| Compound | Symmetry | Case | Functional | Remark | Result | experimental value |
|---|---|---|---|---|---|---|
| ordered Sn0.5Ge0.25Si0.25 | P3m1 | - | PBE | - | enthalpy of formation 0.16 eV/atom | - |
| wurtzite cadmium monosulfide (11-20) surface | P63mc | 6.3 Å thick layer | HSE06@PBE | - | E_vac − E_VBM 6.76 eV | CdS (P63mc): ionisation energy = 7.21 eV |
| GeSi5N8 | Pm | neutral N vacancy (site 1 of 8), 28-atom cell, from the pure elements | PBE+D3(BJ) | doubtful: it includes the strain energy of another functional's geometry | E_form 4.41 eV | - |
| Sn3S4Se2 | P-3m1 | Nb substituting for Sn (next to 6 S), 1 in 12 | PBE+D3(BJ) | - | a 3.720 angstrom; c lattice constant 17.59 angstrom; average bond length at the dopant site (6 nearest neighbors) 2.495 angstrom; ΔV_atom/V_atom -1.128 % | - |
| ordered Mg0.5Zn0.5La2O4 | Cmmm | - | PBE+D3(BJ) | doubtful: it includes the strain energy of another functional's geometry | enthalpy of formation -2.95 eV/atom | - |
| BiSbTe3 | P2/m | - | PBE+D3(BJ) | - | mass per unit volume 7.166 g/cm³; mean nearest-neighbour (NN) spacing 3.047 angstrom; a 7.503 angstrom; length of lattice vector b 4.315 angstrom; c lattice constant 10.50 angstrom; conventional unit-cell parameter β 103.3 degrees | - |
| Ni4Fe (100) surface | C2/m | 10.8 Å thick layer | PBE | - | vacuum work function 4.79 eV | Ni4Fe (Fm-3m): work function = 5 eV |
| WSSe | - | neutral missing selenium atom in a sheet, 36-atom simulation cell | r²SCAN | doubtful | E_vac − E_VBM 5.93 eV | - |
| lautite (CuAsS) | - | (010) slab, 5.6 Å thick layer | WC | - | E_vac − E_VBM 4.90 eV | - |
| metallic silver (110) surface | - | 8.6 Å thick layer | rev-vdW-DF2 | - | vacuum work function 4.51 eV | work function = 4.52 eV (single crystal, (110) face, photoelectric) |
| Sr5SbP2O12 | P2/m | - | PBE | - | mass per unit volume 5.279 g/cm³; mean nearest-neighbour (NN) spacing 1.972 angstrom; a 5.695 angstrom; length of lattice vector b 5.610 angstrom; c lattice constant 8.014 angstrom; conventional unit-cell parameter β 91.16 degrees | - |
| Cr2Te3 | R-3 | neutral Cr vacancy (8-fold site), 30-atom cell | LDA | - | average nearest-neighbor outward relaxation at the defect site -0.006 angstrom; largest host-atom relaxation distance 0.073 angstrom | - |
| ordered Ga0.5Al0.5Sb0.75As0.25 | R3m | - | PET-MAD-S 1.6 (machine-learned potential) | - | G_VRH 31.60 GPa; isotropic Young's modulus in the Voigt–Reuss–Hill (VRH) scheme 79.52 GPa; elastic stiffness coefficient c11 101.1 GPa; elastic stiffness coefficient c12 34.53 GPa; elastic stiffness coefficient c13 27.08 GPa; elastic stiffness coefficient c33 113.5 GPa | - |
| AgCoAs2 | P-3m1 | - | LDA | doubtful: it includes the strain energy of another functional's geometry | enthalpy of formation -0.03 eV/atom | - |
| M'-type yttrium orthotantalate (010) surface | - | 16.3 Å thick layer | PBE | - | E_vac − E_VBM 7.59 eV | - |
| InAlSc4N6 (010) surface | C2/m | 4.7 Å thick layer | LDA | - | vacuum work function 3.58 eV | - |